First-principles data

formula	symmetry	system	method	WF [eV]
Ca2Zn3	#127	(100) slab, 7.0 Å thick film	r2SCAN	2.60